crystal, space group, functional, remark, result
AuBa2Mg, P4/mmm, DFT (PBEsol), -, cell volume per atom 34.4 Å³/atom
Bi2O5Sn, Cmc21, r2SCAN meta-GGA, -, conduction-band effective mass 0.58 m0
Co2MoSi3Ti3, Amm2, BEEF-vdW, -, E_form -0.71 eV/atom
CsLi2Sb, Pmmn, r²SCAN+SOC, doubtful, directionally averaged hole effective mass (harmonic mean) 0.403 m0